crystal; space group; method; theoretical band gap [eV]
ZrTa2Rh9 intermetallic; P-3m1; optB86b-vdW; 0.00